With PBE+D3(BJ), we obtain for HfSeTe (space group P-3m1) a density of 8.010 g/cm3, a mean nearest-neighbour distance of 2.748 Å, a lattice parameter a of 3.739 Å, a cell length c of 13.19 Å and an average of the 6 shortest interatomic distances from the Hf site of 2.787 Å. Calculations on MoP (space group P6₃/mmc) (NiAs-type starting geometry) with PBEsol yield a density of 7.439 g/cm3, a mean nearest-neighbour distance of 2.443 Å, a lattice parameter a of 3.195 Å, a cell length c of 6.408 Å and a shortest interatomic distance involving Mo of 2.443 Å. When MoP (P-6m2) is measured, the density is 7.34 g/cm³. With SevenNet-0 (machine-learned potential), we obtain for Zr2NbO6 (space group P-3m1) an arithmetic mean of the Voigt and Reuss shear moduli of 84.22 GPa, a VRH-averaged elastic modulus E of 223.2 GPa, an elastic constant C11 of 319.2 GPa, an elastic constant C12 of 142.6 GPa, an elastic constant C13 of 175.5 GPa and an elastic constant C33 of 292.4 GPa. Calculations on ordered LiTa₀.₅Nb₀.₅O₃ (space group C2) (+1.5% (001) biaxial strain) with SevenNet-0 (machine-learned potential) yield an energy relative to the unstrained structure of 3.555 meV per atom and an average of the two in-plane principal stresses (tension taken as positive) of 2.974 GPa.